First-principles data

Compound  Theory  Remark  Result
one Ti atom on free-standing monolayer h-BN with a single B vacancy  r²SCAN+rVV10  not checked against measurements; leaving the opening costs more  through-plane migration barrier across the sheet from the landing site 1.28 eV
individual Sn atom on a free-standing 1H-WSe2 membrane with a single-atom W vacancy  rev-vdW-DF2 on r²SCAN+rVV10 geometries  not checked against measurements; a trap on the path costs more to leave; from below, a trap on the path costs more to leave; assumes that the spin changes freely; leaving the opening costs more  penetration barrier from above, relative to the landing site 0.83 eV; through-layer migration barrier for an atom landing on the lower face, relative to its landing site 0.79 eV
one In atom on free-standing monolayer 1T-ZrS2 with two S vacancies, one in each face and as close as they can be  HSE06+rVV10 on r²SCAN+rVV10 geometries  not checked against measurements; the empty opening is metastable; assumes that the spin changes freely  through-plane migration barrier across the sheet from the landing site 1.08 eV
single Rh atom on free-standing graphene with a V_C monovacancy, 6% biaxial tensile strain  RPBE on r²SCAN+rVV10 geometries  not checked against measurements; leaving the opening costs more  through-plane migration barrier across the sheet from the landing site 1.58 eV
h-BN monolayer, free-standing, with a 21.8° tilt grain boundary of 5- and 7-membered rings with like-atom B-B bonds, and one Sr atom  HSE06+rVV10 on r²SCAN+rVV10 geometries  not checked against measurements; assumes that the spin changes freely  penetration barrier from above, relative to the landing site 6.90 eV; through-layer migration barrier for an atom landing on the lower face, relative to its landing site 6.90 eV
isolated K atom on a suspended pristine 1H-MoTe2 monolayer  r²SCAN+rVV10  not checked against measurements  through-plane migration barrier across the sheet from the landing site 5.50 eV
individual V atom on a free-standing 1H-WSe2 membrane with a single-atom W vacancy  HSE06+rVV10 on r²SCAN+rVV10 geometries  not checked against measurements; a trap on the path costs more to leave; from below, a trap on the path costs more to leave; leaving the opening costs more  penetration barrier from above, relative to the landing site 0.03 eV; through-layer migration barrier for an atom landing on the lower face, relative to its landing site 0.03 eV
Hf single atom on pristine InSe monolayer, free-standing  RPBE on r²SCAN+rVV10 geometries  not checked against measurements; the atom pulls one of the sheet's from its place  through-plane migration barrier across the sheet from the landing site 1.34 eV